Computed values

Crystal; Symmetry; Theory; Result
Y3AgSnS7; P63; DFT (r2SCAN); "average Bader charge of Ag 0.31 e; average Bader charge of Y 2.06 e; average Bader charge of Sn 1.62 e; average Bader charge of S -1.16 e"
Ba₃PdP₄; Immm, #71; r2SCAN+rVV10; "occupation n_5p per Ba atom 6.0; band center ε_5p − EF of occupied Ba states -13.74 eV; occupation n_4d per Pd atom 9.2; band center ε_4d − EF of occupied Pd states -3.59 eV; occupation n_3p per P atom 4.2; band center ε_3p − EF of occupied P states -3.00 eV"
SrFe2Al9; P6/mmm; DFT (r2SCAN); "volume scaling exponent of the magnetic moment 3.12; bulk modulus B 81.0 GPa"
Mg₂Rh; P6̄2m, #189; DFT (r2SCAN); volume per atom 16.8 Å^3/atom